Simulation summary

[r2SCAN+rVV10] free-standing (0001) film of 6 cation layers cut from hexagonal (P-3m1) La2O3, indexed on a 3.9 × 3.9 × 6.1 Å cell, 2×2 cell, bare, doped with 2 N for O and 1 O vacancy per 53 Å² cell, dopants in the middle layers (remark: not checked against measurements): ⟨CN⟩(N–cation) = 6, mean nitrogen bond length ⟨d⟩ = 2.695 Å, mean Bader charge q_B of nitrogen = -1.77 e, minimum N–N separation = 3.93 Å, shortest N–V_O distance = 2.88 Å, average change in the vectors between bonded atoms far from any dopant = 0.04 Å
[r2SCAN+rVV10] freestanding anatase (I41/amd) TiO2 (101) slab with 6 cation layers, N-doped on O sites in a 2×1 cell, 2 N and 1 O vacancy per 39 Å² cell, bare, dopants in the second cation layer (remark: not checked against measurements): ⟨CN⟩(N–cation) = 3, mean nitrogen bond length ⟨d⟩ = 1.875 Å, mean Bader charge q_B of nitrogen = -1.36 e, minimum N–N separation = 2.52 Å, shortest N–V_O distance = 2.23 Å, average change in the vectors between bonded atoms far from any dopant = 0.01 Å
[r2SCAN+rVV10] freestanding ZnO thin film with (10-10) orientation and 6 cation layers derived from the wurtzite structure (P63mc), 2×1 cell, bare, doped with 2 N for O and 1 O vacancy per 34 Å² cell, dopants in the middle layers (remark: not checked against measurements): ⟨CN⟩(N–cation) = 4, mean nitrogen bond length ⟨d⟩ = 1.910 Å, mean Bader charge q_B of nitrogen = -1.42 e, shortest distance from O vacancy to N = 3.17 Å, minimum N–N separation = 4.52 Å, average change in the vectors between bonded atoms far from any dopant = 0.03 Å